Q: What does r2SCAN give for β-uranium disilicide (P6/mmm, No. 191)?
A: The nearest neighbours (Si–Si) is 2.32 Å and the nearest neighbours (U–Si) is 3.06 Å.

Task: estimate the r2SCAN result for Na2PbF4 (Fd-3m, No. 227).
Answer: nearest neighbours (Na–F) 2.30 Å and nearest neighbours (Pb–F) 2.30 Å

Q: What does r2SCAN+rVV10 give for C13H9CoN5O5 (C2/c, No. 15)?
A: The nearest neighbours (C–H) is 1.07 Å, the nearest neighbours (O–N) is 1.23 Å, the nearest neighbours (C–O) is 1.26 Å, the nearest neighbours (C–N) is 1.32 Å, the nearest neighbours (C–C) is 1.36 Å and the nearest neighbours (Co–O) is 2.05 Å.

Task: estimate the r2SCAN result for Ta2NiPt (P4mm).
Answer: nearest neighbours (Ta–Ni) 2.59 Å and nearest neighbours (Ta–Pt) 2.69 Å

Task: estimate the r2SCAN result for ZrNbMo14 (Cmmm, No. 65).
Answer: nearest neighbours (Mo–Mo) 2.68 Å, nearest neighbours (Nb–Mo) 2.75 Å and nearest neighbours (Zr–Mo) 2.75 Å

Task: estimate the r2SCAN+rVV10 result for Sr2OIF (Cmme, No. 67).
Answer: nearest neighbours (Sr–O) 2.33 Å, nearest neighbours (Sr–F) 2.49 Å and nearest neighbours (Sr–I) 3.66 Å

Task: estimate the r2SCAN result for Cu8Ge2As (Immm).
Answer: nearest neighbours (Cu–Ge) 2.46 Å, nearest neighbours (Cu–As) 2.48 Å and nearest neighbours (Cu–Cu) 2.52 Å

Q: What does r2SCAN give for TiCuSiAs (P4/nmm, No. 129)?
A: The nearest neighbours (Cu–As) is 2.50 Å, the nearest neighbours (Cu–Cu) is 2.50 Å, the nearest neighbours (Si–Si) is 2.50 Å and the nearest neighbours (Ti–As) is 2.65 Å.

Task: estimate the r2SCAN result for V6CrFe (Cmmm).
Answer: nearest neighbours (V–V) 2.48 Å, nearest neighbours (V–Cr) 2.50 Å and nearest neighbours (V–Fe) 2.50 Å

Task: estimate the r2SCAN result for InTi5Se8 (C2/m, No. 12).
Answer: nearest neighbours (Ti–Se) 2.49 Å and nearest neighbours (In–Se) 3.46 Å

Task: estimate the r2SCAN result for Zr3Fe2In3 (P-62m, No. 189).
Answer: nearest neighbours (Zr–Fe) 2.76 Å and nearest neighbours (Fe–In) 2.86 Å

Q: What does r2SCAN give for Ta3Co8Al (P3m1, No. 156)?
A: The nearest neighbours (Co–Co) is 2.31 Å, the nearest neighbours (Co–Al) is 2.72 Å and the nearest neighbours (Ta–Co) is 2.77 Å.

Task: estimate the r2SCAN+rVV10 result for CsHg2Br4 (P1, No. 1).
Answer: nearest neighbours (Hg–Br) 2.48 Å, nearest neighbours (Hg–Hg) 2.59 Å and nearest neighbours (Cs–Br) 3.54 Å

Q: What does r2SCAN give for YZr2Rh (P4mm, No. 99)?
A: The nearest neighbours (Zr–Rh) is 2.80 Å, the nearest neighbours (Y–Rh) is 3.00 Å and the nearest neighbours (Zr–Zr) is 3.14 Å.

Task: estimate the r2SCAN result for La8C3NCl4 (R-3m, No. 166).
Answer: nearest neighbours (La–N) 2.60 Å, nearest neighbours (La–C) 2.63 Å and nearest neighbours (La–Cl) 3.14 Å

Task: estimate the r2SCAN result for BaMg5 (P6/mmm, No. 191).
Answer: nearest neighbours (Mg–Mg) 3.12 Å and nearest neighbours (Ba–Mg) 3.65 Å

Task: estimate the r2SCAN result for Ba2LaNbO6 (R-3, No. 148).
Answer: nearest neighbours (Nb–O) 2.00 Å, nearest neighbours (La–O) 2.39 Å and nearest neighbours (Ba–O) 2.71 Å

Task: estimate the r2SCAN+U result for BiCrO3 (R3c).
Answer: nearest neighbours (Cr–O) 1.98 Å and nearest neighbours (Bi–O) 2.34 Å

Task: estimate the r2SCAN result for La4CoPd (C2/c, No. 15).
Answer: nearest neighbours (La–Co) 2.68 Å and nearest neighbours (La–Pd) 2.90 Å

Task: estimate the r2SCAN result for Fe2Pd7Cu2 (C2/m).
Answer: nearest neighbours (Fe–Pd) 2.51 Å and nearest neighbours (Pd–Cu) 2.53 Å

Task: estimate the r2SCAN+rVV10 result for Rb3YNp2Se6 (C2/m, No. 12).
Answer: nearest neighbours (Y–Se) 2.89 Å, nearest neighbours (Np–Se) 2.95 Å and nearest neighbours (Rb–Se) 3.41 Å

Task: estimate the r2SCAN result for KLi3Np2S6 (C2/m, No. 12).
Answer: nearest neighbours (Li–S) 2.43 Å, nearest neighbours (Np–S) 2.55 Å and nearest neighbours (K–S) 3.19 Å

Q: What does r2SCAN+rVV10 give for GeAs2Te4 (Pnma)?
A: The nearest neighbours (As–Te) is 2.64 Å and the nearest neighbours (Ge–Te) is 2.72 Å.

Q: What does r2SCAN+rVV10 give for C9H10N2S (P-1, No. 2)?
A: The nearest neighbours (C–H) is 1.08 Å, the nearest neighbours (C–N) is 1.33 Å and the nearest neighbours (C–S) is 1.67 Å.